## Mg6CaSr2 (P6/mmm, no. 191)
r2SCAN results
ε1 at 633 nm: -9.6
imaginary part of the dielectric constant at a wavelength of 633 nm: 7.7

## AlAg2LiF6 (Fm-3m, no. 225)
r2SCAN results
energy spacing of the two uppermost valence bands: 0.00 eV

## Y3Si5 (Fdd2, no. 43)
r2SCAN results
worst-axis ρ0λ: 37.2 ×10⁻¹⁶ Ω m²

## BiPd4Mg3 (R-3m, no. 166)
r2SCAN results
mean net atomic charge of Mg from Bader analysis: 1.59 e
mean net atomic charge of Pd from Bader analysis: -1.21 e
mean net atomic charge of Bi from Bader analysis: 0.07 e

## AlMn6CaGe5 (Cm, no. 8)
r2SCAN results
Mn 3d orbital occupancy per atom: 5.7
mean energy of the filled manganese 3d states measured from the Fermi level: -2.69 eV
Al 3p orbital occupancy per atom: 2.3
mean energy of the filled aluminum 3p states measured from the Fermi level: -3.03 eV
Ge 4s orbital occupancy per atom: 1.5
mean energy of the filled germanium 4s states measured from the Fermi level: -8.90 eV

## Zn2AuIr (I4/mmm, no. 139)
r2SCAN results
Fermi-level DOS projected onto Ir 5d orbitals (per eV per Ir atom): 0.43
Fermi-level DOS projected onto Au 5d orbitals (per eV per Au atom): 0.067
Fermi-level DOS projected onto Zn 3d orbitals (per eV per Zn atom): 0.009

## ZnCu4Mn (P4/mmm, no. 123)
r2SCAN results
magnitude of the Zn quadrupole coupling constant: 2.74 MHz
max. NQR freq. (Zn): 0.821 MHz

## Mo3NbTa4 (Pmmm, no. 47)
r2SCAN results
Ta 5d orbital occupancy per atom: 3.9
mean energy of the filled tantalum 5d states measured from the Fermi level: -1.95 eV
Nb 4d orbital occupancy per atom: 4.3
mean energy of the filled niobium 4d states measured from the Fermi level: -1.80 eV
Mo 4d orbital occupancy per atom: 5.3
mean energy of the filled molybdenum 4d states measured from the Fermi level: -1.95 eV